{"formula": "ErAsTe", "sg": "Pnma", "xc": "rev-vdW-DF2", "calculated density [g cm⁻³]": 8.38, "signed distance to the hull of all other phases (positive above) [meV atom⁻¹]": -73}
{"formula": "Ti6O", "sg": "P-31m", "xc": "r²SCAN", "calculated density [g cm⁻³]": 4.72, "signed distance to the hull of all other phases (positive above) [meV atom⁻¹]": 12, "cohesive energy Ec [eV/atom]": 5.30, "density of states at the Fermi energy [per eV per atom]": 0.62}
{"formula": "CaY2Te3", "sg": "P-3m1", "xc": "r2SCAN+rVV10", "calculated density [g cm⁻³]": 5.58, "signed distance to the hull of all other phases (positive above) [meV atom⁻¹]": 19, "cohesive energy Ec [eV/atom]": 4.74, "density of states at the Fermi energy [per eV per atom]": 0.389}
{"formula": "Ba2AmHfO6", "sg": "P4/mmm", "xc": "r²SCAN", "calculated density [g cm⁻³]": 8.34, "signed distance to the hull of all other phases (positive above) [meV atom⁻¹]": 40, "cohesive energy Ec [eV/atom]": 6.30}
{"formula": "Pr3O4Br", "sg": "Cmcm", "xc": "r²SCAN", "calculated density [g cm⁻³]": 5.81, "signed distance to the hull of all other phases (positive above) [meV atom⁻¹]": -11}
{"formula": "tilasite (CaMg(AsO4)F)", "experiment": "density = 3.7 g/cm³ (tilasite)", "xc": "r²SCAN", "calculated density [g cm⁻³]": 3.80, "signed distance to the hull of all other phases (positive above) [meV atom⁻¹]": -30, "cohesive energy Ec [eV/atom]": 5.09}
{"formula": "IrSi (iridium monosilicide)", "sg": "P213", "experiment": "IrSi (Pnma): density = 13.1 g/cm³", "xc": "r²SCAN", "calculated density [g cm⁻³]": 13.81, "cohesive energy Ec [eV/atom]": 6.50, "density of states at the Fermi energy [per eV per atom]": 0.07}
{"formula": "Hf3Co4Si4", "sg": "Immm", "xc": "r²SCAN", "calculated density [g cm⁻³]": 9.73, "signed distance to the hull of all other phases (positive above) [meV atom⁻¹]": 14, "cohesive energy Ec [eV/atom]": 5.89, "density of states at the Fermi energy [per eV per atom]": 0.44}